First-principles data

crystal & space group & system & functional & remark & result \\
\hline
In2PAs & Pmm2 & neutral In vacancy (site 3 of 5), 32-atom cell & r2SCAN+D4 & doubtful & total spin magnetic moment of the cell 0.915 μB \\
Rh4NiZn & C2/m, no. 12 & (010) slab, slab thickness = 7.9 Å & LDA & - & work function Φ 4.48 eV \\
Ti2VC & P63/mmc, no. 194 & (11-20) slab, slab thickness = 4.4 Å & r2SCAN & - & electronic density of states near the Fermi level (within about 0.2 eV) 0.742 states/eV per atom \\
As2Se3 & - & sheet & mBEEF & - & IP 5.76 eV \\